Calculated properties

compound & space group & method & magnetic moment per atom [μ_B/atom] \\
\hline
Cl$_4$Rb$_3$Tl & No. 123 & r²SCAN+rVV10 & 0.0 \\
Be$_2$O$_4$Si$_2$Th$_3$ & No. 139 & r²SCAN & 0.0 \\